First-principles data

With HSE06+D3(BJ), we obtain for N2Se3O2 (space group C2/c) a calculated band gap of 1.21 eV.
With HSE12s, we obtain for HgMg4SSe4 (space group R3m) a calculated band gap of 1.79 eV.
Calculations on InAuYLi (space group F$\bar{4}$3m, cubic) with HSE06 hybrid DFT yield a calculated band gap of 0.23 eV.
Calculations on ordered In$_{0.25}$Ga$_{0.25}$Al$_{0.5}$N (space group P$\bar{4}$2m, tetragonal) (+0.8% biaxial strain in the (110) plane) with MN15 yield a calculated band gap of 4.69 eV.
Calculations on Ga$_4$GeP$_2$Se (space group I$\bar{4}$2m, tetragonal) with rVV10 yield a calculated band gap of 0.80 eV.
Calculations on Hf$_3$CN$_2$ (space group I4/mmm, tetragonal) (on the lattice of Ti3CN2) with DFT-LDA yield a calculated band gap of 0.00 eV.
With evGW0@r2SCAN, we obtain for HP3-silicon disulfide (-1.6% biaxial strain in the (001) plane) a calculated band gap of 4.68 eV.
With HSE06 hybrid DFT, we obtain for TiCu$_3$S$_2$Te$_2$ (space group Cmm2, orthorhombic) a calculated band gap of 0.00 eV.
With sX-LDA, we obtain for Hg$_5$CdSe$_2$Te$_4$ (space group Cm, monoclinic) (at 2 GPa) a calculated band gap of 0.00 eV.
Calculations on ordered CuBTe$_{1.5}$S$_{0.5}$ (space group C2, monoclinic) with HSE06 hybrid DFT yield a calculated band gap of 1.63 eV.
With HSE12s+SOC, we obtain for TaSi$_3$CGe$_3$ (space group R3m, rhombohedral) a calculated band gap of 0.00 eV.
Calculations on ordered GaTe$_{0.75}$Se$_{0.25}$ (space group Pm, monoclinic) (+1.5% shear strain between [100] and [010]) with RS-DDH yield a calculated band gap of 1.09 eV.
Calculations on CuZnPb$_4$O$_6$ (space group C2/m, monoclinic) with optB86b-vdW yield a calculated band gap of 0.00 eV.
With r2SCAN+SOC, we obtain for ordered Sr$_{0.5}$Ca$_{0.5}$LaPd$_2$As$_2$ (space group C2/m, monoclinic) a calculated band gap of 0.00 eV.
Calculations on Ag (space group Fm-3m) with SCAN+rVV10 yield a calculated band gap of 0.00 eV. In experiments on Ag (Fm-3m), the band gap is 0 eV (a metal, no gap).
Calculations on lithium zinc phosphate (space group I$\bar{4}$, tetragonal) with r2SCAN meta-GGA yield a calculated band gap of 4.92 eV.
Calculations on DyCoSi (space group P4/nmm) with r2SCAN meta-GGA yield a calculated band gap of 0.00 eV.
With PBEsol0, we obtain for antiperovskite Mg$_3$NAs a calculated band gap of 3.00 eV.
Calculations on ordered Mg$_{0.75}$Zn$_{0.25}$Se$_{0.5}$Te$_{0.5}$ (space group Amm2, orthorhombic) with r2SCAN+rVV10 yield a calculated band gap of 1.92 eV.
With HSE06 hybrid DFT, we obtain for Pd$_2$SrRaO$_6$ (space group P3m1, trigonal) a calculated band gap of 3.20 eV.
With HSE06 hybrid DFT, we obtain for TaAgGa (space group P4/nmm) (on the lattice of VAgGa) a calculated band gap of 0.00 eV.
Calculations on ordered Sc$_3$Ta$_{0.5}$Nb$_{0.5}$O (space group Fm$\bar{3}$m, cubic) with optB88-vdW yield a calculated band gap of 0.00 eV.
With rSCAN, we obtain for ordered Sn$_{0.25}$Ge$_{0.625}$Si$_{0.125}$ (space group P3m1, trigonal) (+3% uniaxial strain along [0001], other dimensions held) a calculated band gap of 0.00 eV.
Calculations on ZnNaP (space group P$\bar{6}$m2, hexagonal) with MS1 yield a calculated band gap of 0.81 eV.